[r²SCAN] Ba2Bi2O7 (Imma): electronic permittivity = 5.23, ionic permittivity = 13.1, refractive index = 2.29, birefringence = 0.055, reflectance below the gap = 0.153, electronic polarisability = 25.3 Å³ per formula unit
[r2SCAN and r2SCAN+rVV10] Ca3In2As4 (Pnnm): highest polar longitudinal frequency = 260 cm-1